{"formula": "surface reaction CH3OH_ads → CH3O_ads + H_ads on Ir(111) with 7.8 × 10¹⁴ cm⁻² of preadsorbed Cl", "case": "1.03 nm² cell", "xc": "rev-vdW-DF2", "remark": "the layer rearranges into a higher form than its reference, and a lower one may exist; the search may have missed a lower arrangement of the layer", "stretched O-H bond length in the TS geometry (bond breaking) [Å]": 1.73, "magnitude of the imaginary frequency at the transition state in the rigid-slab approximation [cm⁻¹]": 69, "Bader charge on the adsorbate in the transition state (net) [e]": -0.19, "zero-point energy contribution to the forward activation barrier [eV]": -0.16}
{"formula": "F-terminated amorphous HfO2 (6.7 F nm⁻²)", "case": "F atom (bonded to C; one of 2 alike) of intact adsorbed CHF3, coverage 0.84 per nm²", "xc": "PBEsol ΔSCF on r2SCAN+rVV10 geometries", "remark": "not checked against measurements; one small patch, and a learned potential made the glass; the surface is metastable, as it has a lower form", "F 1s core-electron binding energy shift (ΔCEBE) relative to F bound to C in an isolated CHF3 molecule [eV]": -0.15}